Q: What does r2SCAN+rVV10 give for tetragonal barium nickel carbide (BaNiC₂) [I4̄m2, No. 119]?
A: The shear modulus is 21 GPa and the Young's modulus (Y) is 58 GPa.

Q: What does r2SCAN+rVV10 give for orthorhombic ThSiF₈ [Amm2, No. 38]?
A: The shear modulus is 20.5 GPa and the Young's modulus (Y) is 54.2 GPa.

Q: What does r²SCAN give for Cs2La2Ti3O10 [I4/mmm]?
A: The shear modulus is 47 GPa and the Young's modulus (Y) is 113 GPa.

Task: estimate the r2SCAN+rVV10 result for Cs3Bi2Cl6F3 [P-3m1].
Answer: shear modulus 11 GPa and Young's modulus (Y) 28 GPa

Task: estimate the r2SCAN+rVV10 result for CsBi2CdO6 [P2] (no spin).
Answer: shear modulus 17.5 GPa and Young's modulus (Y) 46.2 GPa

Q: What does PBE give for cubic Laves phase EuPt₂?
A: The shear modulus is 59 GPa and the Young's modulus (Y) is 155 GPa.

Q: What does r²SCAN give for NiAs-type MgS [P6₃/mmc, No. 194]?
A: The shear modulus is 26 GPa and the Young's modulus (Y) is 70 GPa.

Task: estimate the r²SCAN result for orthorhombic vanadium rhodium germanide (VRh₃Ge₂) [Pmn2₁, No. 31].
Answer: shear modulus 62 GPa and Young's modulus (Y) 167 GPa

Task: estimate the r2SCAN+U result for triclinic chromium niobium fluoride (CrNbF₆) [P1̄, No. 2].
Answer: shear modulus 15.1 GPa and Young's modulus (Y) 34.1 GPa

Q: What does r²SCAN give for hexagonal Cr-Ir-Zn compound CrIr₂Zn [P6₃/mmc, No. 194]?
A: The shear modulus is 109 GPa and the Young's modulus (Y) is 281 GPa.

Task: estimate the r²SCAN result for orthorhombic lithium uranium oxide (LiUO₃) [Cmcm, No. 63].
Answer: shear modulus 64 GPa and Young's modulus (Y) 171 GPa

Task: estimate the r²SCAN result for ZnMo3S4 [P1].
Answer: shear modulus 45 GPa and Young's modulus (Y) 116 GPa

Q: What does r²SCAN give for hexagonal Ba-Sn compound BaSn₅ [P6/mmm, No. 191]?
A: The shear modulus is 14 GPa and the Young's modulus (Y) is 38 GPa.

Task: estimate the r²SCAN result for Na2Li3AuSb2 [P63/mmc] (no spin).
Answer: shear modulus 11 GPa and Young's modulus (Y) 29 GPa

Q: What does r²SCAN give for orthorhombic Li-Sc-Al-Sn compound LiSc₂AlSn₂ [Immm, No. 71]?
A: The shear modulus is 41 GPa and the Young's modulus (Y) is 102 GPa.

Task: estimate the r²SCAN result for NaRh6Si3B [P-6m2].
Answer: shear modulus 80 GPa and Young's modulus (Y) 214 GPa

Q: What does r²SCAN give for hexagonal La-Ni-Be compound LaNi₂Be₃ [P6/mmm, No. 191]?
A: The shear modulus is 41 GPa and the Young's modulus (Y) is 109 GPa.

Task: estimate the r²SCAN result for AlB2-type WB₂ [P6/mmm, No. 191].
Answer: shear modulus 158 GPa and Young's modulus (Y) 410 GPa

Task: estimate the r²SCAN result for epsilon-HfH₂.
Answer: shear modulus 24 GPa and Young's modulus (Y) 70 GPa

Task: estimate the r2SCAN+rVV10 result for WO3 [I23].
Answer: shear modulus 35 GPa and Young's modulus (Y) 85 GPa

Q: What does r²SCAN give for monoclinic ordered YSe₁.₅S₀.₅ [Pc, No. 7]?
A: The shear modulus is 40 GPa and the Young's modulus (Y) is 103 GPa.

Task: estimate the r2SCAN+U result for AlMoO4 [P-1].
Answer: shear modulus 111 GPa and Young's modulus (Y) 287 GPa

Task: estimate the r²SCAN result for hexagonal lanthanum gadolinium iridium boride (LaGdIr₆B₄) [P6/mmm, No. 191].
Answer: shear modulus 112 GPa and Young's modulus (Y) 292 GPa

Q: What does r²SCAN give for cubic perovskite PbZrO₃?
A: The shear modulus is 85 GPa and the Young's modulus (Y) is 219 GPa.

Q: What does r²SCAN give for ZrCo2Si2 [I4/mmm]?
A: The shear modulus is 125 GPa and the Young's modulus (Y) is 310 GPa.

Task: estimate the r²SCAN result for cubic Ti-Pt-Be compound TiPtBe₂ [Fm3̄m, No. 225].
Answer: shear modulus 81 GPa and Young's modulus (Y) 211 GPa

Q: What does PBE give for rhombohedral lutetium iridium boride (Lu₃Ir₇B₂) [R3̄m, No. 166] (spin polarization neglected)?
A: The shear modulus is 78 GPa and the Young's modulus (Y) is 209 GPa.

Q: What does r2SCAN+rVV10 give for hexagonal WSi₂N₄ [P6₃/mmc, No. 194]?
A: The shear modulus is 102 GPa and the Young's modulus (Y) is 248 GPa.

Q: What does r²SCAN give for cubic magnesium platinum sulfide (MgPt₃S₄) [Pm3̄n, No. 223] (spin polarization neglected)?
A: The shear modulus is 34 GPa and the Young's modulus (Y) is 93 GPa.

Task: estimate the r²SCAN result for rhombohedral iron titanium nitride (FeTiN₂) [R3̄m, No. 166].
Answer: shear modulus 144 GPa and Young's modulus (Y) 364 GPa

Task: estimate the r2SCAN+rVV10 result for Li2Ge(CN2)2 [P-3m1].
Answer: shear modulus 25 GPa and Young's modulus (Y) 67 GPa

Q: What does r²SCAN give for tetragonal Sc-Ir-In-Al compound ScIrInAl₄ [P4/mmm, No. 123]?
A: The shear modulus is 65 GPa and the Young's modulus (Y) is 162 GPa.